According to r2SCAN+rVV10, ThBiAs (I4/mmm) has an E_f of -1.03 eV atom⁻¹.

At the DFT-r2SCAN level, MgAl₃ (Pm3̄m) shows an E_f of 0.01 eV atom⁻¹.

At the optB86b-vdW level, h-boron nitride (P6₃/mmc) shows an E_f of -1.35 eV atom⁻¹. Experiment gives it a formation enthalpy of -254 kJ/mol (hexagonal (graphite-like)).

At the DFT-r2SCAN level, Sr₃ZnN (Pm3̄m) shows an E_f of -0.40 eV atom⁻¹.

According to DFT-r2SCAN, rhodium monoarsenide (RhAs) (P6₃/mmc) has an E_f of -0.45 eV atom⁻¹.

At the DFT-HSE06 level, NaInSeS (R3m) shows an E_f of -0.95 eV atom⁻¹.

At the vdW-DF-cx level, Y₂InTe₆ (I4/mmm) shows an E_f of -0.84 eV atom⁻¹.

At the r2SCAN+rVV10 level, Cs₂CuCl₇ (I4/mmm) shows an E_f of -1.31 eV atom⁻¹.

At the r2SCAN+rVV10 level, BiInSe2S (R3m) shows an E_f of -0.54 eV atom⁻¹.

According to DFT-r2SCAN, BaPd₂Si₂ (I4/mmm) has an E_f of -0.68 eV atom⁻¹.

At the r2SCAN+rVV10 level, LaTiOS₂ (Pnma) shows an E_f of -2.63 eV atom⁻¹.

According to DFT-r2SCAN, CaNi₂Zn₃ (P6/mmm) has an E_f of -0.29 eV atom⁻¹.